Computed values

[r2SCAN+rVV10] (C2H6)(CH4)(HCl)2(PBrF2) in P1: cell volume per atom = 13.1 Å³/atom
[r2SCAN+rVV10] monoclinic Ca₂Cu₂OI₅ in C2/m: cell volume per atom = 30.1 Å³/atom
[r²SCAN] tetragonal Co₄Ni₄Pd in I4/mmm: cell volume per atom = 11.1 Å³/atom
[HSE] PtBP in Cmc21, no spin: cell volume per atom = 12.8 Å³/atom
[r²SCAN] orthorhombic Ba₂AgInP₂H₂ in Pmna: cell volume per atom = 22.1 Å³/atom
[r2SCAN+rVV10] orthorhombic Cs₅SnSbP₂ in Pnma: cell volume per atom = 40.7 Å³/atom
[r2SCANh] tetragonal Cu₃TaTe₄ in P4̄2m: cell volume per atom = 27.5 Å³/atom
[HSEsol] trigonal Y₃CNS in P3m1: cell volume per atom = 17.1 Å³/atom